DFT results

LaPdAsF (P4/nmm, No. 129) by PET-MAD-S 1.6 (machine-learned potential) (remark: doubtful: it relaxed to a cell whose proportions differ from the given one's by over 8%) -> shear modulus (VRH average) 38.50 GPa, isotropic Young's modulus in the Voigt–Reuss–Hill (VRH) scheme 101.9 GPa, elastic modulus C11 167.0 GPa, elastic modulus C12 70.89 GPa, elastic modulus C13 81.23 GPa, elastic modulus C33 98.36 GPa
Hf2SnTiO8 (Cmm2, No. 35) by SevenNet-0 (machine-learned potential) -> shear modulus (VRH average) 90.82 GPa, isotropic Young's modulus in the Voigt–Reuss–Hill (VRH) scheme 235.8 GPa, Poisson's ratio (Voigt–Reuss–Hill average) 0.298, polycrystalline P-wave velocity 6.533 km/s, speed of sound (shear waves, polycrystal) 3.503 km/s, θD^el 506.2 K
K2CaTa2O7 (I4/mmm, No. 139) by MACE-MPA-0 (machine-learned potential) -> shear modulus (VRH average) 55.37 GPa, isotropic Young's modulus in the Voigt–Reuss–Hill (VRH) scheme 140.2 GPa, elastic modulus C11 261.9 GPa, elastic modulus C12 48.51 GPa, elastic modulus C13 46.30 GPa, elastic modulus C33 135.0 GPa
Rh5Pb3 (Cmmm, No. 65) by PET-OMat-S (machine-learned potential) -> shear modulus (VRH average) 38.61 GPa, isotropic Young's modulus in the Voigt–Reuss–Hill (VRH) scheme 105.9 GPa, Poisson's ratio (Voigt–Reuss–Hill average) 0.371, polycrystalline P-wave velocity 3.760 km/s, speed of sound (shear waves, polycrystal) 1.703 km/s, θD^el 219.3 K
Ir3InAl2 (P4/mmm, No. 123) by PET-OMat-S (machine-learned potential) -> shear modulus (VRH average) 84.91 GPa, isotropic Young's modulus in the Voigt–Reuss–Hill (VRH) scheme 223.1 GPa, elastic modulus C11 360.0 GPa, elastic modulus C12 99.12 GPa, elastic modulus C13 148.2 GPa, elastic modulus C33 284.9 GPa
Ag2InF5 (Immm, No. 71) by PET-MAD-S 1.6 (machine-learned potential) (remark: doubtful: the cell is unstable against strain in DFT) -> shear modulus (VRH average) 16.18 GPa, isotropic Young's modulus in the Voigt–Reuss–Hill (VRH) scheme 44.57 GPa, Poisson's ratio (Voigt–Reuss–Hill average) 0.377, polycrystalline P-wave velocity 3.699 km/s, speed of sound (shear waves, polycrystal) 1.644 km/s, θD^el 225.2 K
TlPbGaCl6 (P3, No. 143) by PET-MAD-S 1.6 (machine-learned potential) -> shear modulus (VRH average) 5.49 GPa, isotropic Young's modulus in the Voigt–Reuss–Hill (VRH) scheme 14.74 GPa, elastic modulus C11 43.75 GPa, elastic modulus C12 20.77 GPa, elastic modulus C13 4.57 GPa, elastic modulus C33 16.70 GPa
Zr3Te2Se (R32, No. 155) by DFT (PBEsol) -> shear modulus (VRH average) 66.71 GPa, isotropic Young's modulus in the Voigt–Reuss–Hill (VRH) scheme 166.9 GPa, maximum zone-centre phonon frequency ω_max of the modelled cell 237.2 1/cm, energy of mixing ΔE_mix (reference states: ZrTe and ZrSe, both in space group P-6m2) 43.48 meV atom⁻¹, Poisson's ratio (Voigt–Reuss–Hill average) 0.251, polycrystalline P-wave velocity 5.128 km/s
ZrWSSe3 (P3m1, No. 156) by GFN1-xTB (tight binding) (remark: doubtful: it relaxed to a cell whose proportions differ from the given one's by over 8%) -> shear modulus (VRH average) 21.37 GPa, isotropic Young's modulus in the Voigt–Reuss–Hill (VRH) scheme 56.48 GPa, elastic modulus C11 133.6 GPa, elastic modulus C12 47.01 GPa, elastic modulus C13 16.51 GPa
AgGaSeTe (I212121, No. 24) by DFT (PBEsol) -> shear modulus (VRH average) 17.77 GPa, isotropic Young's modulus in the Voigt–Reuss–Hill (VRH) scheme 47.96 GPa, Poisson's ratio (Voigt–Reuss–Hill average) 0.349, polycrystalline P-wave velocity 3.603 km/s, speed of sound (shear waves, polycrystal) 1.734 km/s
Ba2FeInO6 (Fm-3m) by hybrid DFT (HSE06) (remark: not the ground state) -> shear modulus (VRH average) 86.16 GPa, isotropic Young's modulus in the Voigt–Reuss–Hill (VRH) scheme 215.4 GPa, elastic modulus C11 247.8 GPa, elastic modulus C12 91.59 GPa, elastic modulus C44 91.99 GPa, maximum site-projected spin moment 2.859 μ_B
Ca3S2Se (Immm, No. 71) by PET-OMAD-S (machine-learned potential) -> shear modulus (VRH average) 37.63 GPa, isotropic Young's modulus in the Voigt–Reuss–Hill (VRH) scheme 92.21 GPa, Poisson's ratio (Voigt–Reuss–Hill average) 0.225, polycrystalline P-wave velocity 5.821 km/s, speed of sound (shear waves, polycrystal) 3.467 km/s, θD^el 400.2 K
WNbSiGe (Pmm2, No. 25) by PET-OMAD-S (machine-learned potential) -> shear modulus (VRH average) 64.57 GPa, isotropic Young's modulus in the Voigt–Reuss–Hill (VRH) scheme 173.5 GPa, Poisson's ratio (Voigt–Reuss–Hill average) 0.344, polycrystalline P-wave velocity 5.223 km/s, speed of sound (shear waves, polycrystal) 2.548 km/s, θD^el 339.9 K
Ba2Zn4Bi3P (C222) by MACE-MPA-0 (machine-learned potential) (remark: doubtful: it relaxed to a cell whose proportions differ from the given one's by over 8%) -> shear modulus (VRH average) 10.91 GPa, isotropic Young's modulus in the Voigt–Reuss–Hill (VRH) scheme 30.27 GPa, maximum zone-centre phonon frequency ω_max of the modelled cell 175.3 1/cm, energy of mixing ΔE_mix (reference states: BaZn2Bi2 and BaZn2P2, both in space group I4/mmm) 26.29 meV atom⁻¹, Poisson's ratio (Voigt–Reuss–Hill average) 0.387, polycrystalline P-wave velocity 2.831 km/s
VMo (Imma, No. 74) by MACE-MPA-0 (machine-learned potential) -> shear modulus (VRH average) 81.62 GPa, isotropic Young's modulus in the Voigt–Reuss–Hill (VRH) scheme 222.0 GPa, Poisson's ratio (Voigt–Reuss–Hill average) 0.360, polycrystalline P-wave velocity 6.696 km/s, speed of sound (shear waves, polycrystal) 3.133 km/s, θD^el 429.0 K
Mo4S3Se3Te2 (P3m1) by rVV10 -> shear modulus (VRH average) 29.99 GPa, isotropic Young's modulus in the Voigt–Reuss–Hill (VRH) scheme 73.91 GPa, elastic modulus C11 139.7 GPa, elastic modulus C12 8.52 GPa, elastic modulus C13 23.02 GPa, elastic modulus C33 54.96 GPa
Hf3ScTi4Sb4 (I4mm, No. 107) by MACE-MPA-0 (machine-learned potential) -> shear modulus (VRH average) 36.93 GPa, isotropic Young's modulus in the Voigt–Reuss–Hill (VRH) scheme 100.2 GPa, elastic modulus C11 223.6 GPa, elastic modulus C12 2.76 GPa, elastic modulus C13 100.5 GPa, elastic modulus C33 229.6 GPa
Mg3Hf2TiIr3Ga3 (Imm2, No. 44) by MACE-MPA-0+D3(BJ) (machine-learned potential) -> shear modulus (VRH average) 50.52 GPa, isotropic Young's modulus in the Voigt–Reuss–Hill (VRH) scheme 138.7 GPa, maximum zone-centre phonon frequency ω_max of the modelled cell 371.2 1/cm, energy of mixing ΔE_mix (reference states: MgTiIrGa and MgHfIrGa, both in space group F-43m) -2.302 meV atom⁻¹, Poisson's ratio (Voigt–Reuss–Hill average) 0.373, polycrystalline P-wave velocity 4.710 km/s
Cs2Na2HgAs2 (R-3m, No. 166) by PBEsol+SOC -> shear modulus (VRH average) 2.91 GPa, isotropic Young's modulus in the Voigt–Reuss–Hill (VRH) scheme 8.19 GPa, elastic modulus C11 23.84 GPa, elastic modulus C12 8.71 GPa, elastic modulus C13 10.53 GPa
TiIrGe (P-6m2) by PET-OMat-S (machine-learned potential) -> shear modulus (VRH average) 67.04 GPa, isotropic Young's modulus in the Voigt–Reuss–Hill (VRH) scheme 179.2 GPa, elastic modulus C11 337.0 GPa, elastic modulus C12 212.4 GPa, elastic modulus C13 76.49 GPa, elastic modulus C33 286.1 GPa
Ba3SrHf2S8 (C2, No. 5) by DFT (PBEsol) -> shear modulus (VRH average) 12.42 GPa, isotropic Young's modulus in the Voigt–Reuss–Hill (VRH) scheme 32.98 GPa, Poisson's ratio (Voigt–Reuss–Hill average) 0.327, polycrystalline P-wave velocity 3.262 km/s, speed of sound (shear waves, polycrystal) 1.653 km/s
Ga4PN2Sb (Pm, No. 6) by HISS -> shear modulus (VRH average) 69.55 GPa, isotropic Young's modulus in the Voigt–Reuss–Hill (VRH) scheme 173.2 GPa, Poisson's ratio (Voigt–Reuss–Hill average) 0.245, polycrystalline P-wave velocity 5.930 km/s, speed of sound (shear waves, polycrystal) 3.447 km/s, θD^el 449.1 K
BaCaGe4O10 (P1, No. 1) by DFT (PBEsol) -> shear modulus (VRH average) 54.47 GPa, isotropic Young's modulus in the Voigt–Reuss–Hill (VRH) scheme 141.1 GPa, maximum zone-centre phonon frequency ω_max of the modelled cell 814.8 1/cm, Poisson's ratio (Voigt–Reuss–Hill average) 0.296, polycrystalline P-wave velocity 5.892 km/s, speed of sound (shear waves, polycrystal) 3.173 km/s
Zr2Ge (I4/mcm, No. 140) by PET-MAD-S 1.6 (machine-learned potential) -> shear modulus (VRH average) 66.11 GPa, isotropic Young's modulus in the Voigt–Reuss–Hill (VRH) scheme 165.9 GPa, elastic modulus C11 191.1 GPa, elastic modulus C12 84.20 GPa, elastic modulus C13 66.95 GPa, elastic modulus C33 198.7 GPa